crystal	system	functional	remark	theoretical bandgap energy (at the transition state) [eV]
polar orthorhombic HfO₂ (space group 29) with cation-site Ca at 3.12% and compensating O vacancies on 1.56% of the O sublattice	Hf₃₁CaO₆₃ SQS (one configuration), (111) film strained biaxially by +3%, collective polarization reversal, o-t-o path	HSE06 on r2SCAN+rVV10 geometries	the tetragonal structure is no minimum here, so the path may pass by others	5.7